First-principles data

r2SCAN+U gives triclinic CaCeMoO₆ (P1̄) a magnetic moment of 0.00 μ_B/atom. HSEsol gives Cs4Sb2I3Cl9 (P4mm) a magnetic moment of 0.00 μ_B/atom. r²SCAN gives monoclinic RbCuFe₂O₄ (P2₁) a magnetic moment of 0.00 μ_B/atom. HSE06 predicts that KBiTe2 (R-3m) has a magnetic moment of 0.00 μ_B/atom.